According to DD-PBE0 on HSE06 geometries, a Cl-for-O substitution neighboring a vacancy on the O sublattice in monoclinic ZrO₂ in P2₁/c (charge 0, spin 1/2, on the O site with 3 Zr at a mean 2.09 Å and the O site with 3 Zr at a mean 2.09 Å, about C1 symmetry, nucleus: Zr with 6 O at 2.03 to 2.32 Å and 1 Cl at 2.47 Å, 4.59 Å from the atom with the most spin) (remark: hardly checked against measurements for such a metal; much of the isotropic part may be the PAW potential's error; the isotropic part is numerically unsure by about 3 MHz; the orbital term is left out, and may be large; the isotropic part lacks core polarization) has an isotropic ⁹¹Zr hyperfine coupling a of -5.49 MHz.
At the r²SCAN on HSE06 geometries level, a Sr-for-Hf substitution neighboring a vacancy on the O sublattice in HfZrO₄ (hafnium zirconium oxide) in Pc (polar orthorhombic phase, Hf and Zr in alternate (001) planes, charge -1, spin 1/2, on the O site with 2 Hf and 1 Zr at a mean 2.11 Å, about C1 symmetry, nucleus: Zr with 6 O at 2.03 to 2.24 Å, with the most spin) (remark: the isotropic part is numerically unsure by about 3 MHz; the isotropic part lacks core polarization; in a test radical the isotropic part was over 25% off the all-electron value) shows an isotropic ⁹¹Zr hyperfine coupling a of -102 MHz.